[TASK] DB_N (Si–N–Si site) in the vicinity of the SiO₂-on-Si₃N₄ interface, 0.4 Å from interface 1 on the amorphous Si₃N₄ side (remark: one site in one model; shallow levels aren't counted): q(EF = E_VBM), a-Si₃N₄ = 0.00 e, equilibrium charge state at EF = EC in a-Si₃N₄ = -1 e